Computed values

When In2 Po4 Ra1 [I422, No. 97] is calculated with r2SCAN+SOC, the valence-band spin splitting is 1 meV, the coefficient α of the SOC-induced valence-band spin splitting is 0.12 eV Å, the conduction-band spin splitting is 2 meV and the spin-splitting coefficient α_CB is 0.17 eV Å.
We ran r2SCAN+SOC on bismuth vanadate [Pnna, No. 52] and found that its valence-band spin splitting is 0.00 meV, its coefficient α of the SOC-induced valence-band spin splitting is 0.00 eV Å, its conduction-band spin splitting is 0.00 meV and its spin-splitting coefficient α_CB is 0.00 eV Å.
When B14 Cl2 Li10 O25 [F23, No. 196] is calculated with r2SCAN+SOC, the valence-band spin splitting is 2 meV and the conduction-band spin splitting is 0.00 meV.
When Cs2SeF6 [P-3m1] is calculated with r2SCAN+SOC, the valence-band spin splitting is 0.00 meV, the coefficient α of the SOC-induced valence-band spin splitting is 0.00 eV Å, the conduction-band spin splitting is 0.00 meV and the spin-splitting coefficient α_CB is 0.00 eV Å.
When C20H19N [P-1, No. 2] is calculated with r2SCAN+SOC, the valence-band spin splitting is 0.00 meV, the coefficient α of the SOC-induced valence-band spin splitting is 0.00 eV Å, the conduction-band spin splitting is 0.00 meV and the spin-splitting coefficient α_CB is 0.00 eV Å.
When Cl2 O16 Rb4 U5 [P2_1/c, No. 14] is calculated with r2SCAN+SOC, the valence-band spin splitting is 0.00 meV, the coefficient α of the SOC-induced valence-band spin splitting is 0.00 eV Å, the conduction-band spin splitting is 0.00 meV and the spin-splitting coefficient α_CB is 0.00 eV Å.
When Ba2 N3 Ta1 [Cmcm, No. 63] is calculated with r2SCAN+SOC, the valence-band spin splitting is 0.00 meV, the coefficient α of the SOC-induced valence-band spin splitting is 0.00 eV Å, the conduction-band spin splitting is 0.00 meV and the spin-splitting coefficient α_CB is 0.00 eV Å.
When Cr2 O8 Rh1 Tl1 [P-3m1, No. 164] is calculated with r2SCAN+SOC, the valence-band spin splitting is 0.00 meV, the coefficient α of the SOC-induced valence-band spin splitting is 0.00 eV Å, the conduction-band spin splitting is 0.00 meV and the spin-splitting coefficient α_CB is 0.00 eV Å.
We ran r2SCAN+SOC on F1 S1 Sr1 [Cmce, No. 64] and found that its valence-band spin splitting is 0.00 meV, its coefficient α of the SOC-induced valence-band spin splitting is 0.00 eV Å, its conduction-band spin splitting is 0.00 meV and its spin-splitting coefficient α_CB is 0.00 eV Å.
We ran r2SCAN+SOC on Cl1 H2 K2 Na1 [P4/mmm, No. 123] and found that its valence-band spin splitting is 0.00 meV, its coefficient α of the SOC-induced valence-band spin splitting is 0.00 eV Å, its conduction-band spin splitting is 0.00 meV and its spin-splitting coefficient α_CB is 0.00 eV Å.
We ran r2SCAN+SOC on Na1 Pa1 Pt1 Se3 [Cmcm, No. 63] and found that its valence-band spin splitting is 0.00 meV, its coefficient α of the SOC-induced valence-band spin splitting is 0.00 eV Å, its conduction-band spin splitting is 0.00 meV and its spin-splitting coefficient α_CB is 0.00 eV Å.
We ran r2SCAN+SOC on C4H12Cl2PdS2 [P2_1/c, No. 14] and found that its valence-band spin splitting is 0.00 meV, its coefficient α of the SOC-induced valence-band spin splitting is 0.00 eV Å, its conduction-band spin splitting is 0.00 meV and its spin-splitting coefficient α_CB is 0.00 eV Å.
We ran r2SCAN+SOC on Cd1 Cs1 H6 Rh1 [P312, No. 149] and found that its valence-band spin splitting is 100 meV and its conduction-band spin splitting is 23 meV.
We ran r2SCAN+SOC on Al1 Ba1 S4 Sb1 [P2_1/m, No. 11] and found that its valence-band spin splitting is 0.00 meV, its coefficient α of the SOC-induced valence-band spin splitting is 0.00 eV Å, its conduction-band spin splitting is 0.00 meV and its spin-splitting coefficient α_CB is 0.00 eV Å.
When C14H20O3 [P-1, No. 2] is calculated with r2SCAN+SOC, the valence-band spin splitting is 0.00 meV, the coefficient α of the SOC-induced valence-band spin splitting is 0.00 eV Å, the conduction-band spin splitting is 0.00 meV and the spin-splitting coefficient α_CB is 0.00 eV Å.
We ran r2SCAN+SOC on O8 Sn3 Zn2 [P6_3mc, No. 186] and found that its valence-band spin splitting is 0.00 meV and its conduction-band spin splitting is 0.00 meV.
We ran r2SCAN+SOC on CsPd2Cl5 [Pnma] and found that its valence-band spin splitting is 0.00 meV, its coefficient α of the SOC-induced valence-band spin splitting is 0.00 eV Å, its conduction-band spin splitting is 0.00 meV and its spin-splitting coefficient α_CB is 0.00 eV Å.
We ran r2SCAN+SOC on B4 La5 N9 [Pbcm, No. 57] and found that its valence-band spin splitting is 0.00 meV, its coefficient α of the SOC-induced valence-band spin splitting is 0.00 eV Å, its conduction-band spin splitting is 0.00 meV and its spin-splitting coefficient α_CB is 0.00 eV Å.
When osmium oxide tetrafluoride [P2_1/c, No. 14] is calculated with r2SCAN+SOC, the valence-band spin splitting is 0.00 meV, the coefficient α of the SOC-induced valence-band spin splitting is 0.00 eV Å, the conduction-band spin splitting is 0.00 meV and the spin-splitting coefficient α_CB is 0.00 eV Å.
When C3H8ON2 [P21212] is calculated with r2SCAN+SOC, the valence-band spin splitting is 0.00 meV and the conduction-band spin splitting is 0.00 meV.
When BaAgSbSe3 [P21/m] is calculated with r2SCAN+SOC, the valence-band spin splitting is 0.00 meV, the coefficient α of the SOC-induced valence-band spin splitting is 0.00 eV Å, the conduction-band spin splitting is 0.00 meV and the spin-splitting coefficient α_CB is 0.00 eV Å.
We ran r2SCAN+SOC on Ba2 S5 Te1 Zn1 [Cmc2_1, No. 36] and found that its valence-band spin splitting is 2 meV, its conduction-band spin splitting is 9 meV and its spin-splitting coefficient α_CB is 0.09 eV Å.
When Rb2C3O3N3H [Cmcm, No. 63] is calculated with r2SCAN+SOC, the valence-band spin splitting is 0.00 meV, the coefficient α of the SOC-induced valence-band spin splitting is 0.00 eV Å, the conduction-band spin splitting is 0.00 meV and the spin-splitting coefficient α_CB is 0.00 eV Å.
When K2P2S6 [Immm] is calculated with r2SCAN+SOC, the valence-band spin splitting is 0.00 meV, the coefficient α of the SOC-induced valence-band spin splitting is 0.00 eV Å, the conduction-band spin splitting is 0.00 meV and the spin-splitting coefficient α_CB is 0.00 eV Å.